DFT results

According to MACE-MPA-0 (machine-learned potential), CuAl2SeTe3 (P1) has a cell volume per atom of 29 Å^3/atom.